Calculated properties

[r²SCAN] Na3Mg2NpSe6 [C2/m]: DOS effective mass md* of the conduction band = 6.2 m_0, NC (300 K) = 3.8e+20 per cm³, energy of the next same-spin conduction band above the lowest conduction band = 0.00 eV, hole effective mass = 5.9 m_0, mdh* = 6.7 m_0, 300 K effective density of valence-band states NV = 4.4e+20 per cm³
[r²SCAN] Sn₃AlPt₂Ca₂ [Cm]: tin 5p occupation number per atom = 3.0, band center ε_5p − EF of occupied Sn states = -3.37 eV